Computed values

When BeRh5Mg2B2 (space group P4/mbm) is calculated with r2SCAN meta-GGA, the imaginary part of the dielectric constant due to interband transitions at 3 eV is 10 and the imaginary part of the dielectric constant due to interband transitions at 5 eV is 8.0.